Computed values

interstitial N in the Mo(100) subsurface, 1.3 × 10¹⁴ N atoms/cm², most stable position in the 2.15–4.3 Å depth range by RPBE on rescaled rev-vdW-DF2 geometries (remark: the same calculation in rev-vdW-DF2 missed its lab check on pure metals) => E_abs(N) vs. NH₃(g) − 3/2 H₂(g) (exothermic if < 0) 1.52 eV